Q: What does r²SCAN give for triclinic Ba₂Ru₇O₁₈ (No. 2)?
A: The total magnetic moment per atom is 0.0 μ_B/atom.

Task: estimate the r2SCAN+U result for Sc2VO5 (P1).
Answer: total magnetic moment per atom 0.1 μ_B/atom

Q: What does r2SCAN+U+rVV10 give for Mg3FeCl8 (C2/m)?
A: The total magnetic moment per atom is 0.0 μ_B/atom.

Q: What does r2SCAN+U give for mullite-type YMn₂O₅?
A: The total magnetic moment per atom is 0.0 μ_B/atom.

Task: estimate the r2SCAN+U result for La2NiO3F2 (Cccm).
Answer: total magnetic moment per atom 0.0 μ_B/atom

Task: estimate the r2SCAN+U result for CoTa2O6 (P42/mnm).
Answer: total magnetic moment per atom 0.0 μ_B/atom

Q: What does r2SCAN+U+rVV10 give for Ca2MnI6 (R-3)?
A: The total magnetic moment per atom is 0.0 μ_B/atom.

Q: What does r2SCAN+rVV10 give for rhombohedral CaLaNi₂ (No. 160)?
A: The total magnetic moment per atom is 0.0 μ_B/atom.

When LaFeO3 (orthorhombic perovskite, Pnma) is measured, the saturation moment per atom is 0.0088 μB (single crystal, in a saturating field, weak ferromagnetic moment of canted antiferromagnet).
Task: estimate the r2SCAN+U result for rhombohedral LaFeO3 (R-3c).
Answer: total magnetic moment per atom 0.0 μ_B/atom

Task: estimate the r2SCAN+rVV10 result for Gd2PbAt2 (P-3m1).
Answer: total magnetic moment per atom 0.0 μ_B/atom

Q: What does r²SCAN give for Nb4O5 (P42/nmc)?
A: The total magnetic moment per atom is 0.0 μ_B/atom.

Q: What does r2SCAN+rVV10 give for Gd2SBr2 (R-3m)?
A: The total magnetic moment per atom is 0.0 μ_B/atom.